Task: estimate the TPSS result for Co3Mo (P63/mmc) (on the lattice of Co3Ni).
Answer: density of states within about 0.2 eV of the Fermi energy 0.669 states/eV per atom, spin polarisation in the vicinity of the Fermi level -5.83 % and maximum spin magnetic moment on a single atom 0.370 Bohr magnetons

Task: estimate the LDA result for SrIrRhO6 (P-31c).
Answer: magnetic moment per atom 0.17 μB/atom

Task: estimate the OFR2 result for TiPt3Al5 (Imm2) (+1% uniaxial strain along [100]).
Answer: density of states within about 0.2 eV of the Fermi energy 0.574 states/eV per atom

Task: estimate the PET-OMat-S (machine-learned potential) result for Sc5SnS4 (I4/m).
Answer: second-order elastic constant C44 30.89 GPa, Poisson's ratio (Voigt–Reuss–Hill average) 0.277, polycrystalline P-wave velocity 6.084 km s⁻¹, isotropic aggregate VS 3.377 km s⁻¹ and θD from the mean sound velocity 416.6 K

Q: What does GGA-PBEsol give for C40 CrSi2 (+1% uniaxial strain along [11-20])?
A: The strain energy is 1.374 meV atom⁻¹ and the uniaxial tensile stress (negative in compression) is 3.858 GPa.

Task: estimate the rVV10 result for C6H4S4 (P-1) (at 4 GPa) (remark: without LO-TO splitting).
Answer: highest optical phonon frequency at Γ 3187 1/cm

Task: estimate the r²SCAN result for ZnPbHg6Se8 (Pm).
Answer: V/N 29.7 Å^3/atom

Task: estimate the HSE06 result for CoCuAl2 (Cmme).
Answer: density of states within about 0.2 eV of the Fermi energy 0.070 states/eV per atom

Task: estimate the r²SCAN result for BiNiO3 (R3m).
Answer: E_f -1.14 eV/atom

Task: estimate the GGA-PBEsol result for MnHfSb2 (P-3m1) (remark: without LO-TO splitting).
Answer: highest optical phonon frequency at Γ 221 1/cm

Q: What does r2SCAN+D3(BJ) give for Pd3TeSSe4 (P3m1) (+1% biaxial strain in the (0001) plane)?
A: The length of lattice vector a is 3.812 Å, the c-axis lattice parameter is 14.39 Å, the theoretical density is 7.291 g/cm3, the average nearest-neighbour interatomic distance is 2.535 Å, the shortest bond length from Pd to its first coordination sphere is 2.486 Å and the longest Pd bond length in the first coordination shell is 2.626 Å.

Q: What does r²SCAN give for SbP3 (R3)?
A: The length of lattice vector a is 8.446 Å, the c-axis lattice parameter is 4.475 Å, the theoretical density is 3.869 g/cm3 and the average nearest-neighbour interatomic distance is 2.317 Å.

Task: estimate the GGA-PBEsol result for BaCa5O6 (C2/m) (+3% biaxial strain in the (001) plane).
Answer: strain energy 15.84 meV atom⁻¹ and mean in-plane normal stress in the tension-positive convention 5.708 GPa

Q: What does GGA-PBEsol give for Na4Ta3NbO12 (Im-3m)?
A: The calculated electronic band gap is 2.12 eV.

Q: What does MACE-MPA-0 (machine-learned potential) give for K2Li4SbAs (Pmm2)?
A: The V/N is 25.7 Å^3/atom.

Task: estimate the r²SCAN result for Hg2Tl4SeS (P2/m).
Answer: lowest zone-centre optic mode frequency (negative when imaginary) -27.55 1/cm